Computed values

TiMo [Fd-3m, cubic] by DFT (r2SCAN) (remark: doubtful) -> Fermi velocity averaged over the Fermi surface 3.950 10⁵ m/s
Ba2ZnAl [Imm2, orthorhombic] by hybrid DFT (HSE06) -> Fermi velocity averaged over the Fermi surface 4.448 10⁵ m/s
VPd3 [Pm-3m] by DFT (PBEsol) (remark: doubtful) -> Fermi velocity averaged over the Fermi surface 2.113 10⁵ m/s
RuIr [P-3m1, trigonal], biaxially strained by -3% in the (0001) plane by SCAN -> Fermi velocity averaged over the Fermi surface 5.829 10⁵ m/s, strain energy 64.58 meV/atom, average in-plane stress (tensile positive) -27.75 GPa